First-principles data

| crystal | space group | experiment | functional | electron-phonon resistivity at 300 K [μΩ-cm] |
|---|---|---|---|---|
| IrCuAl2 | P-6m2 | - | DFT (r2SCAN) | 17.5 |
| Zr4InB2S | #187 | - | DFT (r2SCAN) | 45.8 |
| WN | #8 | - | DFT-PBEsol | 24.2 |
| Y2NiAuC | #123 | - | DFT-PBEsol | 24.7 |
| Mg3LaAl8 | #156 | - | DFT (r2SCAN) | 22.0 |
| bcc Nb | - | resistivity = 15.2 μΩ cm (273 K) | DFT-PBEsol | 16.4 |
| Mg2LuAg | #216 | - | DFT-PBEsol | 18.3 |
| BaAl2 | Fd-3m | - | DFT-PBEsol | 28.5 |